First-principles data

Calculations on bis(ethylbenzene)molybdenum adsorbed on a full inhibitor layer of acetylacetone (enol) (bound by Hacac + OH* → C5H7O2* + H2O; 3.6 per nm²), less one molecule per cell, on a-Al2O3 slab with 7.2 surface OH per nm² (1.11 nm² cell, gas at 10 Pa) with transition-state theory on r²SCAN+rVV10 (remark: not checked against measurements; crowded by its periodic images; one patch of a glass that a learned potential made; the slab has a lower form; with estimated vibrations) yield a log10 θeq of the intact molecule at 250 °C, neglecting reactions of -8.0. Calculations on (1-ethyl-1,4-cyclohexadiene)(ethylbenzene)ruthenium adsorbed on a full inhibitor layer of acetylacetone (enol) (bound by Hacac → C5H7O2* + ½ H2; 3.4 per nm²) on clean TiN (100) facet (1.78 nm² cell, gas at 10 Pa) with transition-state theory on r²SCAN+rVV10 (remark: not checked against measurements; with estimated vibrations) yield a log10 θeq of the intact molecule at 250 °C, neglecting reactions of -9.3. Calculations on MoO2Cl2 adsorbed on a full inhibitor layer of (dimethylamino)trimethylsilane (bound by SiMe3(NMe2) + H* → SiC3H9* + C2H7N; 3.4 per nm²) on a-TiO2 slab with 4.1 surface OH per nm² (1.46 nm² cell, gas at 10 Pa) with transition-state theory on HSE06-D3(BJ)//r²SCAN+rVV10 (remark: not checked against measurements; one patch of a glass that a learned potential made; with estimated vibrations) yield a log10 θeq of the intact molecule at 400 °C, neglecting reactions of -8.7. With transition-state theory on r²SCAN+rVV10, we obtain for H2 adsorbed on amorphous MoO3 with 4.1 OH per nm² (a model of molybdenum's native oxide), carrying the product of Mo(CO)6 → Mo(CO)5* + CO (1.46 nm² cell, gas at 10 Pa) (remark: not checked against measurements; one patch of a glass that a learned potential made; the precursor's own reaction is doubtful) a log10 θeq of the intact molecule at 250 °C, neglecting reactions of -7.9. Calculations on ethanol adsorbed on bare W(110) slab (1.13 nm² cell, gas at 10 Pa) with transition-state theory on optB88-vdW//r²SCAN+rVV10 (remark: not checked against measurements) yield a log10 θeq of the intact molecule at 250 °C, neglecting reactions of -3.2. With transition-state theory on rev-vdW-DF2//r²SCAN+rVV10, we obtain for hexafluoroacetylacetone (enol) adsorbed on amorphous Si3N4 with surface densities of 4.3 NH2 and 4.3 NH per nm² (1.16 nm² cell, gas at 10 Pa) (remark: not checked against measurements; one patch of a glass that a learned potential made; the slab has a lower form) a log10 θeq of the intact molecule at 250 °C, neglecting reactions of -7.9. With transition-state theory on r²SCAN+rVV10, we obtain for bis(acetylacetonato)dicarbonylruthenium adsorbed on bare C54-TiSi2(001) (1.57 nm² cell, gas at 10 Pa) (remark: not checked against measurements; a lower, reacted state exists; includes a rearrangement of the surface; the adsorbed molecule has a nearly broken bond; the slab has a lower form) a log10 θeq of the intact molecule at 250 °C, neglecting reactions of 0.0. With transition-state theory on r²SCAN+rVV10, we obtain for bis(ethylcyclopentadienyl)ruthenium adsorbed on a full inhibitor layer of butylphosphonic acid (bound by BuPO3H2 + OH* → PC4H10O3* + H2O; 1.4 per nm²), less one molecule per cell, on model native oxide of W: a-WO3, 4.1 OH nm⁻² (1.46 nm² cell, gas at 10 Pa) (remark: not checked against measurements; one patch of a glass that a learned potential made; with estimated vibrations) a log10 θeq of the intact molecule at 250 °C, neglecting reactions of -2.0. Calculations on bis(cyclopentadienyl)dimethylhafnium adsorbed on a full inhibitor layer of acetylacetone (enol) (bound by Hacac + OH* → C5H7O2* + H2O; 3.3 per nm²) on a-HfO2 slab with 6.7 surface OH per nm² (1.19 nm² cell, gas at 10 Pa) with transition-state theory on HSE06-D3(BJ)//r²SCAN+rVV10 (remark: not checked against measurements; one patch of a glass that a learned potential made; with estimated vibrations) yield a log10 θeq of the intact molecule at 250 °C, neglecting reactions of -8.1. With transition-state theory on optB88-vdW//r²SCAN+rVV10, we obtain for MoO2Cl2 adsorbed on a full inhibitor layer of ethanol (bound by EtOH + OH* → C2H5O* + H2O; 4.5 per nm²) on hydroxylated monoclinic ZrO2(-111) facet bearing 4.5 bridging OH groups per square nanometer (1.33 nm² cell, gas at 10 Pa) (remark: not checked against measurements; with estimated vibrations) a log10 θeq of the intact molecule at 400 °C, neglecting reactions of -2.5. Calculations on H2O adsorbed on a full inhibitor layer of aniline (bound by aniline → C6H6N* + ½ H2; 2.0 per nm²) on bare Co(0001) (1.47 nm² cell, gas at 10 Pa) with transition-state theory on rev-vdW-DF2//r²SCAN+rVV10 (remark: r2SCAN+rVV10 missed its lab check on layers' densities and losses; includes a rearrangement of the surface) yield a log10 θeq of the intact molecule at 250 °C, neglecting reactions of -7.2. With transition-state theory on optB88-vdW//r²SCAN+rVV10, we obtain for PH3 adsorbed on SiO2 (amorphous, dried, strained exposed Si, 1.4 free OH/nm²) (1.45 nm² cell, gas at 10 Pa) (remark: not checked against measurements; one patch of a glass that a learned potential made; the slab has a lower form) a log10 θeq of the intact molecule at 250 °C, neglecting reactions of -5.7. With transition-state theory on r²SCAN+rVV10, we obtain for diethyl sulfide adsorbed on bare Mo(110) (1.12 nm² cell, gas at 10 Pa) a log10 θeq of the intact molecule at 250 °C, neglecting reactions of 0.0. Calculations on tetraisopropoxohafnium adsorbed on a full inhibitor layer of acetylacetone (enol) (bound by Hacac → C5H7O2* + ½ H2; 2.7 per nm²), less one molecule per cell, on bare Cu(111) slab (1.48 nm² cell, gas at 10 Pa) with transition-state theory on rev-vdW-DF2//r²SCAN+rVV10 (remark: not checked against measurements; with estimated vibrations) yield a log10 θeq of the intact molecule at 250 °C, neglecting reactions of -10.6. With transition-state theory on ωB97M-V//r²SCAN+rVV10, we obtain for 3-hexyne adsorbed on AlN(0001) with 3/4 ML NH2 and 1/4 ML NH3 on the top-layer Al atoms (1.00 nm² cell, gas at 10 Pa) (remark: not checked against measurements; the polar slab has an unscreened field) a log10 θeq of the intact molecule at 250 °C, neglecting reactions of -7.6. With transition-state theory on rev-vdW-DF2//r²SCAN+rVV10, we obtain for Mo(CO)6 adsorbed on amorphous Si2N2O with 1.7 NH2, 3.4 OH and 3.4 NH per nm² (1.18 nm² cell, gas at 10 Pa) (remark: not checked against measurements; one patch of a glass that a learned potential made; the slab has a lower form) a log10 θeq of the intact molecule at 250 °C, neglecting reactions of -9.1. With transition-state theory on optB88-vdW//r²SCAN+rVV10, we obtain for butylamine adsorbed on bare Ru(0001) slab (1.01 nm² cell, gas at 10 Pa) (remark: not checked against measurements) a log10 θeq of the intact molecule at 250 °C, neglecting reactions of 0.0. Calculations on HfCl4 adsorbed on a full inhibitor layer of bis(dimethylamino)dimethylsilane (bound by SiMe2(NMe2)2 → SiC6H17N2* + ½ H2; 1.2 per nm²) on bare Pt(111) slab (1.67 nm² cell, gas at 10 Pa) with transition-state theory on rev-vdW-DF2//r²SCAN+rVV10 (remark: not checked against measurements; with estimated vibrations) yield a log10 θeq of the intact molecule at 250 °C, neglecting reactions of 0.0. With transition-state theory on HSE06-D3(BJ)//r²SCAN+rVV10, we obtain for H2 adsorbed on a full inhibitor layer of acetic acid (bound by AcOH + OH* → C2H3O2* + H2O; 5.7 per nm²) on wurtzite-type CoO(0001) surface with a bridging OH coverage of 5.7 nm⁻² (model of the native oxide of Co) (1.40 nm² cell, gas at 10 Pa) (remark: r2SCAN+rVV10 missed its lab check on layers' densities and losses) a log10 θeq of the intact molecule at 250 °C, neglecting reactions of -8.2.